Simulation summary

[r2SCAN] a-InGaZnO₄ at a low density of 4.75 g/cm³, Zn atom (bonded to 4 O; 3.60 Å from the defect) at an O vacancy (charge +2; the missing O was bonded to 1 In and 2 Ga; nearest metals Ga at 1.9 Å, Ga at 2.0 Å, In at 2.4 Å, Ga at 3.3 Å and Ga at 3.5 Å) (remark: not checked against measurements; a learned potential made the glass; without the cell's charged background, about 0.2 eV higher per unit of positive charge; with the core hole its sign may differ): initial-state Zn 1s binding-energy shift (relative to its element's mean in the defect-free film) = 0.33 eV, initial-state Zn 1s binding-energy shift (relative to the same atom without the defect) = 0.23 eV
[r2SCAN] amorphous In-Ga-Zn oxide (In:Ga:Zn = 1:1:4), Zn atom (bonded to 4 O; 3.66 Å from the defect) at an O vacancy holding one H (charge -1; as H on metal; the missing O was bonded to 2 Ga and 1 Zn; nearest metals Ga at 1.8 Å, Zn at 1.9 Å, Ga at 2.7 Å, Ga at 3.1 Å and Ga at 3.4 Å) (remark: not checked against measurements; a learned potential made the glass; it may ionize in a larger cell; metals trap two of the electrons, and in HSE06 such forms are almost never as stable as charge +1; without the cell's charged background, about 0.2 eV higher per unit of positive charge; with the core hole its sign may differ): initial-state Zn 1s binding-energy shift (relative to its element's mean in the defect-free film) = -0.38 eV, initial-state Zn 1s binding-energy shift (relative to the same atom without the defect) = -0.17 eV
[r2SCAN] amorphous mixed oxide of indium, gallium and zinc in the atomic proportions 1:3:6, Zn atom (bonded to 4 O; to 5 O without the defect; 3.12 Å from the defect) at an O vacancy holding one H (charge -1; as H on metal; the missing O was bonded to 1 In, 1 Ga and 1 Zn; nearest metals Ga at 2.1 Å, Zn at 2.3 Å, Zn at 3.1 Å, In at 3.4 Å and Zn at 3.5 Å) (remark: not checked against measurements; a learned potential made the glass; it may ionize in a larger cell; metals trap two of the electrons, and in HSE06 such forms are almost never as stable as charge +1; without the cell's charged background, about 0.2 eV higher per unit of positive charge; with the core hole its sign may differ): initial-state Zn 1s binding-energy shift (relative to its element's mean in the defect-free film) = -0.14 eV, initial-state Zn 1s binding-energy shift (relative to the same atom without the defect) = -0.24 eV
[r2SCAN] amorphous In-Ga-Zn oxide (In:Ga:Zn = 5:1:3), Zn atom (bonded to 4 O; 3.62 Å from the defect) at interstitial H (charge -1; as a hydroxyl; nearest metals Zn at 2.4 Å, Zn at 2.5 Å, In at 2.5 Å, In at 2.9 Å and In at 3.3 Å) (remark: not checked against measurements; a learned potential made the glass; it may ionize in a larger cell; metals trap two of the electrons, and in HSE06 such forms are almost never as stable as charge +1; includes a lasting rearrangement of the glass; without the cell's charged background, about 0.2 eV higher per unit of positive charge; with the core hole its sign may differ): initial-state Zn 1s binding-energy shift (relative to its element's mean in the defect-free film) = -0.10 eV, initial-state Zn 1s binding-energy shift (relative to the same atom without the defect) = -0.75 eV